CaNbB4, (11-20)-oriented slab, roughly 8 angstroms thick by HSE06 -> work function 3.58 eV
SrMg6Ag2 (space group P4/mmm, #123), Y substituting for Sr (Y_{Sr}), 1 in every 4 substituted by r2SCAN -> energy of substitution 0.18 eV
manganese monogermanide (MnGe) (space group P6/mmm, #191), (10-10)-oriented surface, 15.9 Å thick film by MACE-MPA-0 (machine-learned potential) -> E_surf 1.17 J m-2
Ba3CaZn4Sn4 (space group C2/m, #12) by SevenNet-l3i5 (machine-learned potential) -> incompressibility 34 GPa
CdZn3S2Se2 (space group P-4m2), neutral Zn vacancy (next to 4 Se), 32-atom cell, from the pure elements by AM05 (remark: doubtful: it includes the strain energy of another functional's geometry) -> defect formation enthalpy ΔHf 3.38 eV
Mg4Ag5Bi (space group P4/mmm, #123) by HSE06 (remark: doubtful) -> density of electronic states g(E) within roughly 0.4 eV on either side of the Fermi level 0.227 states/eV per atom
Pd4Au3(110) surface (space group Immm, #71), 11.4 Å thick film by BEEF-vdW -> density of electronic states g(E) within roughly 0.2 eV on either side of the Fermi level 1.294 states/eV per atom
CdAs2 (space group Pna21), neutral As vacancy (site 1 of 2), 24-atom cell by HSE06 -> calculated largest energy gap near the Fermi level 0.753 eV, calculated HOMO-LUMO gap 0.000 eV [experiment: undoped CdAs2 (I4122): band gap = 1.0 eV (approximate value, crystalline)]
LuH2Br (space group R-3m, #166) by HSEsol -> calculated bandgap 2.18 eV
TiAg2Al (space group Fm-3m, #225) by LDA -> density of electronic states g(E) within roughly 0.4 eV on either side of the Fermi level 0.718 states/eV per atom
ScAl2 (space group P63/mmc) by optB88-vdW -> density of electronic states g(E) within roughly 0.4 eV on either side of the Fermi level 0.606 states/eV per atom
MgAuSb, (110)-oriented slab, ~11 Å thick, indexed on the ordered crystal's axes, outermost Mg replaced by Sn by r2SCAN (remark: doubtful) -> work function 4.34 eV
RuNi2Pt3 (space group Amm2, #38) by PBEsol+DMFT -> largest long-lived d-shell local moment in the paramagnetic state 0.389 μ_B, largest equal-time local magnetic moment of any d shell 1.659 μ_B, ratio of the quasiparticle effective mass to the band mass 1.507
KAgReBr5Cl (space group P1, #1) by HSE06 -> formation enthalpy -0.87 eV/atom
CoNi2Cu2 (space group P-3m1), (10-10) surface, 8.6 Å film by PBEsol+DMFT -> largest long-lived d-shell local moment in the paramagnetic state 1.298 μ_B, largest equal-time local magnetic moment of any d shell 1.763 μ_B, ratio of the quasiparticle effective mass to the band mass 2.871
AgCdHgAlS4 (space group Ama2, #40) by HSE06 -> conduction-band effective mass 0.21 m0
NbRh(010) surface (space group P21/m, #11), 9.1 Å thick film by HSE06 -> work function 4.47 eV
ZrRuPdGa (space group I-4m2, #119) by r2SCAN -> lattice parameter along the a axis 4.240 Å, c-axis length 7.041 Å
NiAu2(001) surface (space group C2/m, #12), 20.1 Å thick film by HISS (remark: doubtful) -> work function 4.69 eV
Ti2Rh3 (space group I4/mmm), (001) surface, 22.4 Å film by LDA (remark: doubtful: it includes the strain energy of another functional's geometry) -> E_surf 1.98 J m-2
RbBr2Cl (space group P-1, #2), I substituting for Br (I_{Br}) (4-fold site), 1 in every 12 substituted by PBEsol -> lattice parameter along the a axis 6.157 Å, b-axis lattice constant 7.522 Å, c-axis length 8.720 Å, doped-site bond distance d_avg, averaged over the 2 nearest neighbours 2.636 Å, volumetric strain based on volume per atom 2.894 %
CaPb3Zr4O12 (space group P1, #1), neutral Zr vacancy (V_{Zr}) (site 2 of 4), supercell size: 40 atoms by PBEsol -> calculated HOMO-LUMO gap 1.015 eV
SnGe3S2Se2 (space group Cm), neutral Li interstitial, 32-atom cell by HSE06 -> calculated largest energy gap near the Fermi level 1.260 eV, calculated HOMO-LUMO gap 0.000 eV
CsNa2F3 (space group Immm), (010) surface, 4.6 Å film by SOGGA -> CBM depth below vacuum 1.06 eV